Computed values

Cu1 Ni1 O4 V1 (100) surface in P4_122 by r2SCAN+U → H2O adsorption energy at a metal or metalloid cation site -0.87 eV, CO adsorption energy at a metal or metalloid cation site -1.29 eV, ΔΔE_ads(CO − H2O) at a metal/metalloid ion site -0.42 eV
β-mercury(II) chromate (112) surface, on: cation by r2SCAN+U → H2O adsorption energy at a metal or metalloid cation site -0.49 eV, NH3 adsorption energy at a metal or metalloid cation site -1.11 eV, ΔΔE_ads(H2O − NH3) at a metal/metalloid ion site 0.62 eV
ecandrewsite (zinc metatitanate), (0001) slab, on: cation by r2SCAN+U → H2O adsorption energy at a metal or metalloid cation site -0.82 eV, NH3 adsorption energy at a metal or metalloid cation site -1.08 eV, ΔΔE_ads(H2O − NH3) at a metal/metalloid ion site 0.25 eV
Ce3 O16 P4 (110) surface in P-1, on: cation by r2SCAN+U → H2O adsorption energy at a metal or metalloid cation site -0.91 eV, NH3 adsorption energy at a metal or metalloid cation site -1.08 eV, ΔΔE_ads(H2O − NH3) at a metal/metalloid ion site 0.17 eV
Ti4W6O25 in Cmcm, (110) surface, on: cation by r2SCAN → H2O adsorption energy at a metal or metalloid cation site -1.37 eV, NH3 adsorption energy at a metal or metalloid cation site -1.98 eV, ΔΔE_ads(H2O − NH3) at a metal/metalloid ion site 0.61 eV
stetindite (cerium(IV) orthosilicate), (100) slab by r2SCAN (remark: with the H2O split) → H2O adsorption energy at a metal or metalloid cation site -0.80 eV, ΔΔE_ads(H2O − NH3) at a metal/metalloid ion site 0.08 eV
manganous oxide (MnO) in I-4m2, (100) slab, on: cation by r2SCAN+U (remark: with the H2O split) → H2O adsorption energy at a metal or metalloid cation site -1.26 eV, ΔΔE_ads(CO − H2O) at a metal/metalloid ion site 0.70 eV
O6 Pt1 Sb1 Y1 (10-12) surface in P-31c, on: cation by r2SCAN → H2O adsorption energy at a metal or metalloid cation site -1.66 eV, NH3 adsorption energy at a metal or metalloid cation site -2.43 eV, ΔΔE_ads(H2O − NH3) at a metal/metalloid ion site 0.78 eV
O15 Ti8 (103) surface in P-1 by r2SCAN+U → H2O adsorption energy at a metal or metalloid cation site -1.64 eV, NH3 adsorption energy at a metal or metalloid cation site -1.66 eV, ΔΔE_ads(H2O − NH3) at a metal/metalloid ion site 0.03 eV
alpha-gallium sesquioxide (0001) surface, on: cation by r2SCAN (remark: with the H2O split) → H2O adsorption energy at a metal or metalloid cation site -1.25 eV, ΔΔE_ads(H2O − NH3) at a metal/metalloid ion site 0.14 eV
Ce8Pt2HfO20 in C2, (510) surface, on: cation by r2SCAN+U (remark: with the H2O split) → H2O adsorption energy at a metal or metalloid cation site -1.83 eV, ΔΔE_ads(H2O − NH3) at a metal/metalloid ion site 0.48 eV
Ni27 O30 Os2 (001) surface in P-1, on: cation by r2SCAN+U (remark: with the H2O split) → H2O adsorption energy at a metal or metalloid cation site -1.01 eV, ΔΔE_ads(CO − H2O) at a metal/metalloid ion site -2.57 eV
Ga1 Ir1 O12 W2 Y2 (10-3) surface in P2_1, on: cation by r2SCAN → H2O adsorption energy at a metal or metalloid cation site -1.93 eV, NH3 adsorption energy at a metal or metalloid cation site -2.54 eV, ΔΔE_ads(H2O − NH3) at a metal/metalloid ion site 0.62 eV
Au1 O3 V1 (001) surface in Imma, on: cation by r2SCAN → H2O adsorption energy at a metal or metalloid cation site -0.65 eV
Au1 O6 Sb1 W1 (13-1) surface in C2/c by r2SCAN+U → H2O adsorption energy at a metal or metalloid cation site -1.66 eV, NH3 adsorption energy at a metal or metalloid cation site -1.58 eV, ΔΔE_ads(H2O − NH3) at a metal/metalloid ion site -0.08 eV
B2 Fe1 O6 Tl1 (10-14) surface in R-3, on: cation by r2SCAN+U → H2O adsorption energy at a metal or metalloid cation site -1.07 eV, NH3 adsorption energy at a metal or metalloid cation site -1.28 eV, ΔΔE_ads(H2O − NH3) at a metal/metalloid ion site 0.21 eV